PBE+D3(BJ) run on TaSSe (R3m, No. 160) finished: lattice constant a = 3.383 Å, lattice constant c = 18.38 Å, density = 7.981 g/cm³, mean distance to the nearest neighbour = 2.509 Å
PBE run on ordered Ge1.5Sn1.5N4 (P-6, No. 174) finished: lattice constant a = 8.512 Å, lattice constant c = 3.278 Å, density = 5.539 g/cm³, mean distance to the nearest neighbour = 1.914 Å, shortest distance from Ge to its first shell of neighbours = 1.851 Å, longest distance from Ge to its first shell of neighbours = 1.911 Å